Computed values

anatase titanium(IV) oxide, substitutional Bi on the Ti site, charge 0, spin 1/2, about D2d symmetry, nucleus: Ti with 6 O at 1.88 to 1.99 Å, 6.19 Å from the atom with the most spin, mean of 4 alike | DFT-HSE06 (remark: this charge is never the stable one) | atomic d spin population ρ_d (PAW sphere): 0.001 electrons